First-principles data

When BSb (F-43m, No. 216) is calculated with r2SCAN meta-GGA, the calculated smallest direct gap is 2.830 eV. We ran DFT-LDA on a free-standing 2D crystal of orthorhombic PdS2 (3 layers thick) and found that its calculated smallest direct gap is 0.988 eV.